First-principles data

Crystal & Symmetry & System & Functional & Remark & Defect formation energy ΔH_D,q (q = +2, E_F = E_V) [eV] \\
\hline
orthorhombic Sb2Se3 & #62 & interstitial W, chemical potentials referenced to the elemental phases & HSE06 & a lower state may be missing; the guest may have taken a host atom's site; a hybrid suits this metal reservoir poorly; not checked against measurements & 0.39 \\